Computed values

- magnesium tin oxide (MgSn3O4) (P4mm, #99): rev-vdW-DF2 formation energy -1.69 eV per atom
- InGaO3 (R3c): RPBE (remark: doubtful: it includes the strain energy of another functional's geometry) formation energy -1.48 eV per atom
- HfS2Se2W (P3m1, #156): rev-vdW-DF2 formation energy -0.98 eV per atom
- CSi11 (C2, #5): PBE formation energy 0.08 eV per atom
- MoCo (P4/mmm): PBE formation energy 0.13 eV per atom
- GeSc2Te4 (R3m, #160): r2SCAN+rVV10 formation energy -0.99 eV per atom
- Ga8Se5S3 (Pm): PET-OMat-S+D3(BJ) (machine-learned potential) formation energy -0.61 eV per atom
- LiNbO3-type MgO3Si: RPBE (remark: doubtful: it includes the strain energy of another functional's geometry) formation energy -2.36 eV per atom [experiment: MgO3Si (enstatite, Pbca): formation enthalpy = -1545.6 kJ/mol (298.15 K)]
- corundum-type V2O3 (R-3c): PBE+D2 (remark: doubtful: it includes the strain energy of another functional's geometry) formation energy -2.35 eV per atom [experiment: formation enthalpy = -1210 kJ/mol (298 K)]
- WPdSi (I4mm): revPBE (remark: doubtful: it includes the strain energy of another functional's geometry) formation energy 0.03 eV per atom
- AsBaCeNaO6 (F-43m, #216): LDA (remark: doubtful: it includes the strain energy of another functional's geometry) formation energy -2.69 eV per atom
- Li3PS4 (I-42m, #121): PBE formation energy -0.94 eV per atom
- magnesium tin oxide (MgSnO2) (P4mm, #99): r2SCAN+D3(BJ) (remark: doubtful: it includes the strain energy of another functional's geometry) formation energy -1.91 eV per atom
- Zn-Pb compound ZnPb3 (Fm-3m, #225): r2SCAN formation energy 0.16 eV per atom
- strontium manganese phosphide (Sr2Mn3P4) (Ibam, #72): PBE formation energy -0.74 eV per atom
- Sr-Ca-Co compound SrCa4Co5 (P21/m, #11): PBE formation energy 0.17 eV per atom
- Ga2CO (P-6m2): PBEsol formation energy -0.41 eV per atom
- GeSi5TaW2 (Cm, #8): PBEsol (remark: doubtful: it includes the strain energy of another functional's geometry) formation energy -0.39 eV per atom
- NiCuSn2 (P3m1): PBEsol formation energy -0.18 eV per atom
- barium lead titanium oxide (BaPbTi2O6) (P4/mmm, #123): r2SCAN formation energy -3.01 eV per atom
- As3Ga2In2P (Pm, #6): LDA formation energy -0.26 eV per atom
- In4Ga4P5As3 (P1): PBE formation energy -0.29 eV per atom
- Sn3S2Te (I4/mmm): PBE formation energy -0.31 eV per atom
- K2CaH2Br2 (P4/mmm): PBE+D3(BJ) formation energy -1.26 eV per atom